First-principles data

- niobium solute at the Σ5 (310)[001] coincidence-site-lattice symmetric tilt boundary in bcc molybdenum, most stable site, one solute atom per 0.78 nm²: r2SCAN meta-GGA shortest Nb-Mo distance from the solute 2.66 Å, atoms-in-molecules (AIM) charge of the Nb solute atom 0.67 e, Voronoi cell volume of the Nb solute 17.8 Å³
- niobium at the coincidence-lattice interface of molybdenum (110) with the titanium-terminated (111) face of TiN, most stable site, one solute atom per 0.98 nm², matched at 14:13 surface cells, rotated by 0.8°, TiN strained by 0.2% and -2.7%: r2SCAN meta-GGA (remark: an idealized interface, with no sites tried inside the TiN) shortest Nb-Mo distance from the solute 2.70 Å, atoms-in-molecules (AIM) charge of the Nb solute atom 0.69 e, local magnetic moment of the Nb solute from Hirshfeld analysis 0.00 μ_B, Voronoi cell volume of the Nb solute 15.9 Å³